Computed values

Within MACE-MPA-0 (machine-learned potential), In2GaAlO6 (R3) (-1.2% uniaxial strain along [1-100]) is found to have a volume of 10.9 Å³ per atom.
Within PET-OMat-S (machine-learned potential), BaCuSnTe4 (I-4) is found to have a volume of 33.8 Å³ per atom.
Within PET-OMAD-S (machine-learned potential), Ba2ZrSnO6 (Fm-3m) (under uniaxial strain of -1.5% in the [111] direction) is found to have a total energy per atom referenced to zero strain of 2.219 meV/atom and a uniaxial tensile stress (negative in compression) of -3.348 GPa.
Within HSE06@PBE, ordered In0.5GaAl0.5O3 (Cm) is found to have a calculated minimum vertical band gap of 3.815 eV.
Fe2Co2PtNi (P4mm) ((001) biaxial strain, ε = +1.2%) was studied in GGA-PBEsol, where its net magnetic moment μ equals 1.67 μ_B/atom.
Within GGA-PBEsol, SnGeSi4O12 (C2) is found to have a calculated VBM–CBM gap of 3.66 eV.
SnGeSi4 (P3m1) (under uniaxial strain of +1.5% in the [1-100] direction) was studied in GGA-PBE, where its volume equals 23.5 Å³ per atom.
Within SCAN, HfNb2CN2 (P3m1) (remark: doubtful: it includes the strain energy of another functional's geometry) is found to have a formation energy of -1.22 eV per atom.
Within AM05, CaCoOS (Cmcm) is found to have a net magnetic moment μ of 0.64 μ_B/atom.
Within GGA-PBE, a 2D sheet of ordered YCI0.5Br0.5 (uniaxially strained in-plane by -1.5%, normal to a shortest lattice vector) is found to have an in-plane lateral strain of 0.079 %.
In the lab, unstrained HgCl (I4/mmm) shows a band gap of 3.5 eV. Within PBEsol+D3(BJ), calomel (mercurous chloride) ((100) biaxial strain, ε = -1%) is found to have a calculated VBM–CBM gap of 2.32 eV.
tetragonal platinum(II) sulfide ((001) biaxial strain, ε = +2%) was studied in GGA-PBEsol, where its total energy per atom referenced to zero strain equals 7.051 meV/atom and its average in-plane stress (tensile positive) equals 3.126 GPa.